Compound  Case  Functional  Remark  Barrier height measured from the adsorbed state [eV]  Transition-state level, with the zero of energy at the separated reactants [eV]
amorphous HfO2 with 6.7 OH per nm²  reaction C6H15Si* + H2O → C6H16OSi + H* at a full inhibitor layer of butyl(dimethylamino)dimethylsilane (bound by SiMe2(nBu)(NMe2) + H* → SiC6H15* + C2H7N; 2.5 per nm²), 1.19 nm² cell  rev-vdW-DF2//r²SCAN+rVV10  r2SCAN+rVV10 missed its lab check on layers' densities and losses; one patch of a glass that a learned potential made; the saddle may be that of another motion  1.16  0.24